MgGeSSe (R3m) was studied in rSCAN, where its theoretical band gap equals 1.14 eV.
Within WC, monoclinic NbTaSe3 (P2_1/m) is found to have a theoretical band gap of 0.00 eV.